First-principles data

We ran r²SCAN+rVV10 shifted to the HSE06 gap on monoclinic BaScSe3 (C2/m) and found that its n(589 nm) at 6° from the a axis is 2.68, its refractive index along the b axis at 589 nm is 2.70 and its refractive index at 589 nm nearly normal to the ab plane is 3.38. When orthorhombic manganese uranate (Cmmm) is calculated with r²SCAN+U shifted to the HSE06 gap, the index of refraction for a-polarized light (589 nm) is 2.56, the refractive index along the b axis at 589 nm is 3.14 and the refractive index at 589 nm for light polarized along c is 2.87. When triclinic C30H28N6NiO4S2 (P-1) is calculated with r²SCAN+rVV10 shifted to the HSE06 gap, the n(589 nm) at 57° from the b axis is 1.62, the refractive index n for 589 nm light polarised at 42° to the c axis is 2.13 and the n(589 nm) at 33° from the b axis is 2.30. When Tl3Y(PO4)2 (P-3m1) is calculated with r²SCAN shifted to the HSE06 gap, the ordinary refractive index at 589 nm is 2.01 and the refractive index at 589 nm for light polarized along c is 1.96. We ran r²SCAN shifted to the HSE06 gap on orthorhombic B2LiNdO6Rb2 (Pbcm) and found that its index of refraction for a-polarized light (589 nm) is 1.69, its refractive index along the b axis at 589 nm is 1.67 and its refractive index at 589 nm for light polarized along c is 1.67. We ran r²SCAN+rVV10 shifted to the HSE06 gap on trigonal BrH2I3Pr2 (P3m1) and found that its ordinary refractive index at 589 nm is 2.36 and its refractive index at 589 nm for light polarized along c is 2.30. We ran r²SCAN shifted to the HSE06 gap on CuMoO4 (P-1) and found that its refractive index at 589 nm nearly normal to the ac plane is 2.07, its n(589 nm) at 31° from the a axis is 2.25 and its refractive index n for 589 nm light polarised at 15° to the c axis is 2.31. We ran r²SCAN+rVV10 shifted to the HSE06 gap on NbP2Se6 (P1) and found that its refractive index n for 589 nm light polarised at 53° to the c axis is 3.31, its n(589 nm) at 31° from the b axis is 3.81 and its n(589 nm) at 24° from the a axis is 3.84. We ran r²SCAN shifted to the HSE06 gap + spin-orbit coupling on tetragonal Cs4PtS (P4/mmm) and found that its ordinary refractive index at 589 nm is 2.32 and its refractive index at 589 nm for light polarized along c is 2.30. When SnGeOF2 (C2/m) is calculated with r²SCAN+rVV10 shifted to the HSE06 gap, the n(589 nm) at 22° from the a axis is 1.99, the refractive index along the b axis at 589 nm is 2.06 and the refractive index n for 589 nm light polarised at 32° to the c axis is 2.17. We ran r²SCAN shifted to the HSE06 gap on orthorhombic CuMgSe3Y (Cmcm) and found that its index of refraction for a-polarized light (589 nm) is 3.07, its refractive index along the b axis at 589 nm is 3.14 and its refractive index at 589 nm for light polarized along c is 2.99. When FeP4O11 (P-1) is calculated with r²SCAN+U shifted to the HSE06 gap, the n(589 nm) at 33° from the b axis is 1.61, the refractive index n for 589 nm light polarised at 19° to the c axis is 1.62 and the n(589 nm) at 54° from the a axis is 1.63.